r2SCAN+SOC run on tetragonal VPt₄(110) surface (I4/m), 13.0 Å film finished: density of states within about 0.2 eV of the Fermi energy = 1.119 states/eV per atom
r2SCAN+D3(BJ) run on rhombohedral RbK₂SbBr₆ (R3), neutral rubidium vacancy, 40-atom cell finished: total magnetic moment per cell = 1 μ_B, largest single-site spin moment (m_max) = 0.061 μ_B
PBEsol run on tetragonal W₂IrPt(110) surface (P4/mmm), 9.6 Å film finished: E_surf = 3.5 J/m²
PET-OMAD-S (machine-learned potential) run on orthorhombic MoRuAl₄(010) surface (Cmmm), 16.9 Å film finished: E_surf = 1.3 J/m²
r2SCAN+rVV10 run on monoclinic BaSr₂Mn₂Si₄O₁₄ (C2), neutral manganese vacancy (4-fold site), 46-atom cell finished: total magnetic moment per cell = 9 μ_B, largest single-site spin moment (m_max) = 3.373 μ_B
SCAN0 run on trigonal Ba₃Mn₂WO₉ (P-3m1), neutral manganese vacancy, 30-atom cell (remark: doubtful) finished: calculated widest DOS gap near the Fermi level E_F = 1.798 eV, calculated energy of the lowest unoccupied state relative to the highest occupied state = 1.798 eV
optPBE-vdW run on monoclinic Sc₃AlO₆ (C2/m), yttrium on the scandium site (5-fold site), 1 in 12 finished: calculated widest DOS gap near the Fermi level E_F = 3.391 eV, calculated energy of the lowest unoccupied state relative to the highest occupied state = 3.391 eV
HSE06 run on Sc₃Ir₂Ga₄, film with its surfaces parallel to the (001) planes, about 14 Å thick (on the ordered crystal's own axes), with Al for the outermost Ga finished: density of states within about 0.2 eV of the Fermi energy = 0.415 states/eV per atom
MS-PBEl run on monoclinic Ba₄CuAu₂ (C2/m) finished: density of states within about 0.4 eV of the Fermi energy = 0.768 states/eV per atom
optPBE-vdW run on cubic LaYPdCu(110) surface (F-43m), 10.0 Å film (remark: doubtful) finished: density of states within about 0.2 eV of the Fermi energy = 0.808 states/eV per atom
HSE06 run on tetragonal TiTa₂W₅ (I4/mmm), scandium on the titanium site, 1 in 4 finished: density of states within about 0.4 eV of the Fermi energy = 0.742 states/eV per atom
SCAN run on hexagonal caesium hydride (P6₃/mmc), neutral cesium vacancy, 36-atom cell, Cs-rich (remark: doubtful: it includes the strain energy of another functional's geometry) finished: defect formation energy = 3.0 eV
PBEsol run on monoclinic Ru₄Ni₃(001) surface (C2/m), 15.2 Å film finished: work function φ = 4.8 eV
r2SCAN+D3(BJ) run on triclinic lithium cadmium borate(110) surface (P-1), 8.8 Å film finished: calculated electronic band gap = 2.9 eV
PBEsol run on monoclinic Al₇P₅As₂ (Cm), tin on the aluminum site (site 6 of 7), 1 in 21 (remark: doubtful) finished: energy of substitution = 1.7 eV
r2SCAN run on rhombohedral SrCuBi(11-20) surface (R3m), 6.9 Å film finished: calculated lowest direct band-gap energy E_dir = 0.194 eV